Task: estimate the PBEsol result for Ta solute atom at the [001] symmetric tilt Σ5 (310) grain boundary in face-centred cubic Cu (solute coverage of one atom per 0.81 nm²) (remark: only its sign in r2SCAN was checked against measurements).
Answer: ΔW_sep per solute atom (Rice-Wang), solute at the most stable site of either fracture surface, negative for embrittlement 0.77 eV

Task: estimate the rev-vdW-DF2 result for the reaction MoO2Cl2* + SiH3* → MoO2Cl* + SiH3Cl* on Si-terminated tetragonal MoSi2(112) (remark: this method puts whole depositions too far uphill; the surface itself rearranges).
Answer: Δ_rE for separately adsorbed species 0.13 eV

Task: estimate the HISS result for interstitial O in amorphous In-Ga-Zn oxide (In:Ga:Zn = 3:1:2) (at a site where it rests at charge 0 as a peroxide ion, with O bonded to Zn at 2.16 Å, In at 2.21 Å, In at 2.40 Å, and O bonded to In at 2.12 Å, In at 2.25 Å) (remark: a learned potential made the glass; not checked against measurements, and a related check on crystals missed; a single hole may be bound too weakly; one site in one model; includes a lasting rearrangement of the glass).
Answer: (0/-1) charge transition level below the CBM 0.93 eV, (-1/-2) charge transition level below the CBM 1.77 eV, acceptor ionization energy (0/-1) 2.25 eV and (-1/-2) charge transition level above the VBM 1.40 eV

Q: What does r2SCAN give for a Zn atom (neighbours O at 1.85, 1.85 and 2.06 Å; nearest metal Zn at 3.15 Å; 3.97 Å from the defect) at interstitial H (charge +1; as a hydroxyl; nearest metals Zn at 2.7 Å, Zn at 2.7 Å, Zn at 2.7 Å, Zn at 3.5 Å and In at 3.8 Å) in a-InGaZnO4 at a low density of 5.24 g/cm³ (remark: not checked against measurements; a learned potential made the glass; without the cell's charged background, about 0.2 eV higher per unit of positive charge; with the core hole its sign may differ)?
A: The initial-state Zn 1s core-level shift (CLS) from the mean Zn binding energy in the defect-free film is 0.48 eV and the ΔE_B(Zn 1s, initial state) with respect to the same site in the defect-free cell is 0.60 eV.

Q: What does r2SCAN give for a substitutional O atom in diamond-cubic germanium (at the measured lattice, charge 0, atom: Ge with 1 O at 1.85 Å and 3 Ge at 2.44 to 2.56 Å, 1.9 Å from the defect)?
A: The QTAIM atomic charge of Ge in the ground state is 0.58 e and the Bader charge difference Δq of Ge (defective minus pristine crystal) is 0.58 e.

Task: estimate the r2SCAN result for Sn-substituted GaAs (F-43m, Ga-site dopant fraction 6.25%, dopant concentration 1.4×10²¹ cm⁻³) (periodically doped with neutral impurities, r2SCAN cell parameters from before doping, excluding SOC) (remark: the same calculation in HSE06 missed its lab check).
Answer: calculated energy gap change due to doping, between the band edges of host character -0.044 eV

Task: estimate the HSE06 result for a Ge–vacancy defect pair (Ge_Al–Vac_O) in corundum (aluminium oxide) (charge -2, spin 1/2, about C1 symmetry, nucleus: Ge with 2 O at 2.13 to 2.41 Å and 2 Al at 2.34 to 2.36 Å, part of the defect and with the most spin) (remark: the isotropic part lacks core polarization).
Answer: smallest-magnitude principal value of the ⁷³Ge hyperfine tensor -392 MHz, ⁷³Ge principal hyperfine coupling constant of intermediate magnitude -395 MHz and principal component of A(⁷³Ge) with the largest absolute value -476 MHz

Q: What does ωB97X-D3(BJ) give for an intermediate in the gas-phase exchange of ligands between TiI4 and BH3 to give TiHI3 and BH2I (S = 0, new bonds formed and old bonds not yet broken)?
A: The entropy relative to the separated reactants at 298 K and 1 bar is -138.5 J/(mol K), the additional inter-reactant Ti–B bond distance is 2.23 Å, the Mayer bond order (MBO) of the additional Ti–B bond linking the reactants is 0.51, the additional inter-reactant Ti–H bond distance is 1.95 Å, the Mayer bond order (MBO) of the additional Ti–H bond linking the reactants is 0.26 and the sum of Hirshfeld charges on the atoms of the first reactant is 0.12 e.

Q: What does ωB97M-V/SMD//B3LYP-D4 give for the first transition state for Si-O bond breaking in aqueous etching of SiO2 (cluster model SiF3-OSiH3, H2O attack assisted by HF) (3 further explicit waters, etchant at 1 mol/L, associative path; at this point: Si-O forms)?
A: The Si-O Wiberg bond order (bond to the leaving group) is 0.78, the IAO atomic charge at the Si centre is 2.10 e, the leaving-oxygen IAO charge is -1.02 e and the bond order (Wiberg) of the nascent Si–O bond is 0.13.

Task: estimate the harmonic transition-state theory on r2SCAN+rVV10//rev-vdW-DF2 result for the reaction Ta(NH3)Cp(CO)2* → Ta(NH3)Cp(CO)* + CO* on N-terminated ε-TaN(10-11) (remark: the same calculation in rev-vdW-DF2 missed its lab check on barriers; the barrier may be far too high, as the path may not begin at the reactant's lowest pose; an earlier saddle may be higher).
Answer: log10 of the reverse rate constant in s⁻¹ at 300 °C, per site at unit coverages 5.7

Task: estimate the r2SCAN result for a Zn atom (bonded to 4 O; 3.13 Å from the defect) at interstitial H (charge -1; as a hydroxyl; nearest metals Ga at 2.4 Å, Ga at 2.4 Å, In at 2.6 Å, In at 2.6 Å and Ga at 3.0 Å) in amorphous In-Ga-Zn-O (In:Ga:Zn = 1:3:2) (remark: such values missed their lab check; a learned potential made the glass; it may ionize in a larger cell; metals trap two of the electrons, and in HSE06 such forms are almost never as stable as charge +1).
Answer: nuclear quadrupole coupling constant C_Q of ⁶⁷Zn -29.5 MHz and electric-field-gradient (EFG) asymmetry η 0.36

Task: estimate the rev-vdW-DF2 result for Hf_W defect in a free-standing 2H-WS2 monolayer (remark: a lower bound, as the guest's own compounds aren't counted; not checked against measurements).
Answer: formation energy E_f of the neutral defect in the W-rich limit, relative to hcp Hf -0.35 eV and formation energy E_f of the neutral defect in the S-rich limit, relative to hcp Hf -2.84 eV

Task: estimate the r2SCAN+rVV10 result for the reaction Ni* + F* + Al(CH3)3(g) → Ni(CH3)* + AlF(CH3)2(g) at a top Ni atom (originally bonded to 5 F) on NiF2(110) (1.20 nm² slab cell) (remark: not checked against measurements).
Answer: ΔE of ligand uptake 0.15 eV

Task: estimate the detailed balance with unit sticking on rev-vdW-DF2 result for CH3OH(ads) on PtSi(011) (b < a < c setting) with outermost Si layer (remark: this method missed its lab check on binding energies).
Answer: log10 of the desorption rate constant in s⁻¹ at 200 °C 8.5, log10 of the desorption rate constant in s⁻¹ at 300 °C 9.8 and log10 of the desorption rate constant in s⁻¹ at 400 °C 10.7

Q: What does PBE0-D4//rev-vdW-DF2 give for solid Ti(C11H23N2)2Cl2 (C11H23N2 has SMILES CCCCC(=NC(C)C)[N-]C(C)C) (molecular crystal, space group Pccn, 4 formula units per primitive cell) (remark: the same calculation in rev-vdW-DF2 missed its lab check on differences between like compounds)?
A: The electronic sublimation energy (no vibrational corrections) is 137.3 kJ mol⁻¹, the enthalpy of sublimation at 298 K, estimated as the static sublimation energy minus 2RT is 132.4 kJ mol⁻¹ and the dispersion component (D4) of the static energy of sublimation is 143.2 kJ mol⁻¹.

Task: estimate the HSE06 on r2SCAN geometries result for an O atom (neighbours Ga at 1.87 Å (which has 4 O), Ga at 1.88 Å (3 O), In at 2.24 Å (5 O); 3.18 Å from the defect) at an O vacancy (charge +1; the missing O was bonded to 2 In and 1 Ga; nearest metals Ga at 1.9 Å, In at 2.1 Å, In at 2.4 Å, Ga at 3.0 Å and Ga at 3.4 Å) in non-crystalline In-Ga oxide of metal composition In:Ga = 1:2 (remark: a learned potential made the glass; this form is never the stable one in HSE06).
Answer: s-channel spin population in the atom's projector augmented-wave sphere 0.004 electrons and on-site p spin magnetisation within the PAW radius 0.056 electrons